Computed values

We ran HSE06 hybrid DFT on Pt2GeSn in Amm2 and found that its calculated band gap is 0.00 eV.